First-principles data

Within transition-state theory on rev-vdW-DF2//r2SCAN+rVV10, the reaction [C6H4N3]* + Ru(EtCp)2 → EtCp* + [C6H4N3]Ru(EtCp) (Ru(EtCp)2 = bis(ethylcyclopentadienyl)ruthenium) at a full inhibitor layer of benzotriazole (bound by benzotriazole + OH* → C6H4N3* + H2O; 2.1 per nm²) on amorphous SiO₂ with 4.1×10¹⁴ OH/cm² (10 Pa gas pressure, 1.45 nm² cell) (remark: not checked against measurements; a higher saddle may lie on the way; from a constrained structure, not a true saddle; one patch of a glass that a learned potential made; the slab has a lower form; with estimated vibrations) is found to have a decadic logarithm of the rate coefficient in s⁻¹ for reaction out of the adsorbed state at 250 °C of -31.3.

Within transition-state theory on HSE06-D3(BJ)//r2SCAN+rVV10, the reaction O-[C6H11]* + Hf(NMe2)4 → O-Hf(NMe2)3* + [C6H11]NMe2 (Hf(NMe2)4 = tetrakis(dimethylamido)hafnium) at a full inhibitor layer of 3-hexyne (bound by hexyne + H* → C6H11*; 2.8 per nm²), less one molecule per cell, on Cu₂O(100) with 5.6×10¹⁴ cm⁻² bridging OH (copper native oxide model) (10 Pa gas pressure, 1.43 nm² cell) (remark: not checked against measurements; an unconfirmed saddle; with estimated vibrations) is found to have a decadic logarithm of the rate coefficient in s⁻¹ for reaction out of the adsorbed state at 250 °C of -10.4.

Within transition-state theory on optB88-vdW//r2SCAN+rVV10, the reaction TiCl4 → TiCl3* + Cl* at a full inhibitor layer of acetic acid (bound by AcOH → C2H3O2* + ½ H2; 7.6 per nm²) on bare (0001) face of ruthenium (10 Pa gas pressure, 1.57 nm² cell) (remark: not checked against measurements; the adsorbed precursor is ionized, so this holds only at about one per cell; the inhibitors move aside, over an unknown barrier; with estimated vibrations) is found to have a decadic logarithm of the rate coefficient in s⁻¹ for reaction out of the adsorbed state at 250 °C of -10.6.

The reaction SiMe2(NMe2)2 → SiMe2(NMe2)* + NMe2* (SiMe2(NMe2)2 = bis(dimethylamino)dimethylsilane) on bare (111) face of copper (10 Pa gas pressure, 0.88 nm² cell) was studied in transition-state theory on optB88-vdW//r2SCAN+rVV10 (remark: r2SCAN+rVV10 missed its lab check on sticking probabilities; a lower path may exist; crowded by its periodic images; with estimated vibrations), where its decadic logarithm of the rate coefficient in s⁻¹ for reaction out of the adsorbed state at 250 °C equals -1.7.

Within transition-state theory on optB88-vdW//r2SCAN+rVV10, the reaction SiMe2(NMe2)2 → C6H17N2Si* + H* (by C-H scission, on the surface's metal atoms; SiMe2(NMe2)2 = bis(dimethylamino)dimethylsilane) on bare TiN(100) (1.16 nm² cell, gas at 10 Pa) (remark: r2SCAN+rVV10 missed its lab check on sticking probabilities; with estimated vibrations) is found to have a decadic logarithm of the rate coefficient in s⁻¹ for reaction out of the adsorbed state at 250 °C of -3.5.

The reaction O-H* + HfI4 → O-HfI3* + HI at a full inhibitor layer of butylphosphonic acid (bound by BuPO3H2 + OH* → PC4H10O3* + H2O; 3.3 per nm²), less one molecule per cell, on amorphous HfO2 with 6.7 OH per nm² (1.19 nm² cell, gas at 10 Pa) was studied in transition-state theory on optB88-vdW//r2SCAN+rVV10 (remark: not checked against measurements; from a constrained structure, not a true saddle; one patch of a glass that a learned potential made; the products lie above the transition state; with estimated vibrations), where its decadic logarithm of the rate coefficient in s⁻¹ for reaction out of the adsorbed state at 250 °C equals 3.7.

The reaction Hf(OtBu)4 → Hf(OtBu)3* + OtBu* (Hf(OtBu)4 = tetrakis(tert-butoxo)hafnium) at a full inhibitor layer of acetylacetone (enol) (bound by Hacac → C5H7O2* + ½ H2; 2.7 per nm²) on bare W(110) (1.48 nm² cell, gas at 10 Pa) was studied in transition-state theory on optB88-vdW//r2SCAN+rVV10 (remark: not checked against measurements; from a constrained structure, not a true saddle; the inhibitors move aside, over an unknown barrier; with estimated vibrations), where its decadic logarithm of the rate coefficient in s⁻¹ for reaction out of the adsorbed state at 250 °C equals -33.8.

The reaction PhSH → SPh* + H* (by S-H scission; PhSH = benzenethiol) on amorphous Al₂O₃ with 7.2×10¹⁴ OH/cm² (10 Pa gas pressure, 1.11 nm² cell) was studied in transition-state theory on rev-vdW-DF2//r2SCAN+rVV10 (remark: this method missed its lab check on sticking probabilities; one patch of a glass that a learned potential made; the slab has a lower form; with estimated vibrations), where its decadic logarithm of the rate coefficient in s⁻¹ for reaction out of the adsorbed state at 250 °C equals 4.7.

The reaction O-H* + Hf(NMe2)4 → O-Hf(NMe2)3* + HNMe2 (Hf(NMe2)4 = tetrakis(dimethylamido)hafnium) at a full inhibitor layer of trimethoxy(propyl)silane (bound by Si(nPr)(OMe)3 + H* → SiC5H13O2* + CH4O; 1.6 per nm²) on amorphous Ta₂O₅ with 4.7×10¹⁴ OH/cm² (10 Pa gas pressure, 1.27 nm² cell) was studied in transition-state theory on HSE06-D3(BJ)//r2SCAN+rVV10 (remark: not checked against measurements; one patch of a glass that a learned potential made; other bonds change too; the slab has a lower form; with estimated vibrations), where its decadic logarithm of the rate coefficient in s⁻¹ for reaction out of the adsorbed state at 250 °C equals 11.5, its log k_b (base 10, backward reaction, s⁻¹) at 250 °C equals 7.4 and its decadic logarithm of the reaction probability per incident molecule at 250 °C equals -0.1.

Within transition-state theory on HSE06-D3(BJ)//r2SCAN+rVV10, the reaction N-H* + Ru(tmm)(CO)3 → N-Ru(CO)3(tmm·H)* (Ru(tmm)(CO)3 = tricarbonyl(trimethylenemethane)ruthenium) at a full inhibitor layer of methanesulfonic acid (bound by MeSO3H + NH2* → CH3SO3* + NH3; 3.4 per nm²), less one molecule per cell, on amorphous Si₃N₄, surface groups: 4.3 NH₂/nm² + 4.3 NH/nm² (10 Pa gas pressure, 1.16 nm² cell) (remark: not checked against measurements; its edge-sharing tetrahedra may be unusually reactive; one patch of a glass that a learned potential made; the slab has a lower form; with estimated vibrations) is found to have a decadic logarithm of the rate coefficient in s⁻¹ for reaction out of the adsorbed state at 250 °C of -6.0.

Within transition-state theory on rev-vdW-DF2//r2SCAN+rVV10, the reaction Mo(NMe2)4 → Mo(NMe2)3* + NMe2* (with further changes of bonds; Mo(NMe2)4 = tetrakis(dimethylamido)molybdenum) on Co native oxide surface model: wurtzite CoO(0001), 5.7 OH/nm², all bridging (10 Pa gas pressure, 1.40 nm² cell) (remark: this method missed its lab check on sticking probabilities; an electron probably moves on adsorption; includes a rearrangement of the surface; its electronic state is in doubt; this method nearly closes the oxide's gap; with estimated vibrations) is found to have a decadic logarithm of the rate coefficient in s⁻¹ for reaction out of the adsorbed state at 250 °C of 7.5.